Crystal, Method, Remark, Thermochemical threshold energy at 0 K [eV]
gas-phase dissociative electron attachment e⁻ + CoCp(CO) → Co(CO)⁻ + Cp, ωB97M-V//ωB97X-D3(BJ), not checked against measurements; spin-contaminated, 3.20
electron ionization of gaseous IrH(PF3)2 with neutral loss of IrH(PF3) to leave PF3⁺ and 2 free electrons, PBE0-D3(BJ)//ωB97X-D3(BJ), not checked against measurements, 13.28